Calculated properties

| Compound | Space group | System | Functional | Remark | Result |
|---|---|---|---|---|---|
| Mo5NbTi | Fmm2 | chromium incorporated on the molybdenum sublattice (Cr_Mo) (site 4 of 5), 20% Cr-doped | LDA | - | average DOS within approximately ±0.4 eV of the Fermi level 0.905 states/eV per atom |
| CaPdCd | Pnma | (100) surface, 10.8 Å film | optB88-vdW | - | average DOS within approximately ±0.2 eV of the Fermi level 0.476 states/eV per atom |
| stibnite antimony(III) sulfide | Pnma | arsenic incorporated on the sulfur sublattice (As_S) (3-fold site), 1 out of 24 | MACE-MPA-0 (machine-learned potential) | doubtful: it includes the strain energy of another functional's geometry | energy of substitution 1.0 eV |
| TiRuAl2 | F-43m | neutral Ru-on-Al antisite (next to 4 Al and 4 Ru), 32-atom cell | LDA+SOC | doubtful: the moment doesn't fit the electron count, so bands are partly filled on this k-mesh | calculated largest spacing between adjacent energy levels near the Fermi level 0.263 eV; calculated energy of the lowest unoccupied state relative to the highest occupied state 0.000 eV |
| InRh3 | P63/mmc | - | GGA-PBEsol | - | average DOS within approximately ±0.4 eV of the Fermi level 1.076 states/eV per atom |
| Pd3Pt3CoAl2 | Cm | - | r²SCAN | - | magnetic moment 0.3 Bohr magnetons per atom |
| AgNaC2 | P4/mmm | neutral interstitial silver (Ag_i), supercell size: 32 atoms | GGA-PBEsol | doubtful | net spin magnetic moment per cell 0.397 Bohr magnetons; maximum site-projected spin moment 0.024 Bohr magnetons |
| tetragonal zircon bismuth orthovanadate | I41/amd | gallium incorporated on the vanadium sublattice (Ga_V), 1 out of 6 | r²SCAN | doubtful: two programs disagree under PBEsol | energy of substitution 6.6 eV |
| Zn2LaMg2 | I4/mmm | (100) surface plane, thickness t = 6.5 Å | r²SCAN | - | surface energy per unit area 1.0 J m-2 |
| Cs2NaMnH6 | P-3m1 | neutral Na vacancy, 60-atom cell | GGA-PBEsol | - | net spin magnetic moment per cell 13 Bohr magnetons; maximum site-projected spin moment 2.004 Bohr magnetons |
| Pd8Te | I4/mmm | (110) surface plane, thickness t = 11.7 Å | rVV10 | doubtful: it includes the strain energy of another functional's geometry | surface energy per unit area 1.8 J m-2 |
| Ni3Sr2 | P-3m1 | (10-10) surface plane, thickness t = 3.5 Å | PBEsol+SOC | - | work function Φ 3.3 eV |
| Al5Ag | P-3m1 | (10-10) surface plane, thickness t = 9.9 Å | HSE | - | average DOS within approximately ±0.2 eV of the Fermi level 0.388 states/eV per atom |
| Cr2O3 (chromic oxide) | - | (010) surface slab, thickness ≈ 8 Å | GGA-PBEsol | not the ground state | magnetic moment 1.2 Bohr magnetons per atom |
| wolframite-type scandium tantalate | - | manganese incorporated on the tantalum sublattice (Mn_Ta), 1 out of 8 | GGA-PBEsol | - | calculated largest spacing between adjacent energy levels near the Fermi level 0.915 eV; calculated energy of the lowest unoccupied state relative to the highest occupied state 0.246 eV |
| Ti2NbZn3 | P4/mmm | (110) surface, 7.9 Å film | PET-MAD-S 1.6 (machine-learned potential) | - | surface energy per unit area 2.0 J m-2 |